Task: estimate the TASK result for AsF<sub>5</sub>Fr<sub>2</sub>O (space group I4mm) (remark: doubtful).
Answer: hole mass (harmonic mean over directions) 3.655 m_e

Task: estimate the DFT (r2SCAN) result for Cs<sub>2</sub>MnO<sub>4</sub>Rb (space group Imm2) (remark: doubtful).
Answer: hole mass (harmonic mean over directions) 5.416 m_e

Task: estimate the DFT (r2SCAN) result for Ba<sub>2</sub>O<sub>5</sub>Y<sub>2</sub> (space group C2/m).
Answer: hole mass (harmonic mean over directions) 1.378 m_e, shear modulus (Hill average) 44.47 GPa, Young's modulus (Hill average) 117.3 GPa, Poisson's ratio (Hill average) 0.319, longitudinal speed of sound in a polycrystal 5.443 km/s and transverse speed of sound in a polycrystal 2.804 km/s

Task: estimate the r²SCAN+D3(BJ)-ATM result for MoO<sub>6</sub>Sc<sub>2</sub> (space group P4<sub>2</sub>/mnm).
Answer: hole mass (harmonic mean over directions) 2.192 m_e

Task: estimate the r²SCAN+D3(BJ)-ATM result for Br<sub>2</sub>Fr<sub>5</sub>I<sub>3</sub> (space group C2/m) (remark: doubtful).
Answer: hole mass (harmonic mean over directions) 1.864 m_e

Q: What does r²SCAN+D3(BJ) give for Al<sub>2</sub>Ga<sub>2</sub>S<sub>2</sub>SeTe (space group Cm)?
A: The hole mass (harmonic mean over directions) is 0.522 m_e, the median energy of the optical transitions is 5.418 eV and the energy of mixing from Ga4TeSeS2 and Al4TeSeS2 in the Cm structure is -15.05 meV/atom.

Task: estimate the DFT (r2SCAN) result for Al<sub>4</sub>AsGa<sub>2</sub>P<sub>5</sub> (space group P1).
Answer: hole mass (harmonic mean over directions) 0.387 m_e, median energy of the optical transitions 5.090 eV and energy of mixing from Ga6AsP5 and Al6AsP5 in the R3 structure 3.639 meV/atom

Task: estimate the WC result for Se<sub>2</sub>TeY<sub>2</sub> (space group Immm) (remark: doubtful).
Answer: hole mass (harmonic mean over directions) 0.310 m_e

Task: estimate the DFT (PBEsol) result for FeIn<sub>12</sub>Os<sub>3</sub> (space group Amm2) (remark: doubtful: the gap is so narrow that the bands may be inverted).
Answer: hole mass (harmonic mean over directions) 0.564 m_e

Task: estimate the rVV10 result for a 2D form of monoclinic HBiSe2O6 (space group Cc, no. 9) (1 monolayer).
Answer: hole mass (harmonic mean over directions) 2.224 m_e

Q: What does PBEsol+D3(BJ) give for Bi<sub>2</sub>CaS<sub>4</sub> (space group R-3m)?
A: The hole mass (harmonic mean over directions) is 2.156 m_e.

Q: What does TPSS give for Br<sub>5</sub>Cs<sub>2</sub>HfI (space group I4mm)?
A: The hole mass (harmonic mean over directions) is 0.970 m_e.